Simulation summary

[rev-vdW-DF2] SiH3N(CH3)2* → SiH2N(CH3)2* + H* step on Si-terminated Mo3Si(110) at a CO precoverage of 3.0 nm⁻², slab area 1.35 × 10⁻¹⁴ cm² per cell: Si-H distance in the transition state (breaking bond) = 2.30 Å, magnitude of the transition state's imaginary frequency (rigid slab) = 518 cm-1, net Bader charge on the adsorbate in the transition state = -0.61 e, zero-point correction to the forward barrier = -0.07 eV
[rev-vdW-DF2] a-InGaZnO4 surface at a coverage of 6.9 OH/nm², band of the Zn-O stretch of OH bonded to two Zn (one mode per cell) at the reacting site after the step O-AlCl2* + H2O → O-AlCl(OH)* + HCl (earlier: AlCl3 monomer binds at O-H and loses Cl as HCl), computational cell 1.2 nm² in area (remark: one small patch, and a learned potential made the glass; the product may have lower forms): mean length of the stretching bonds = 2.018 Å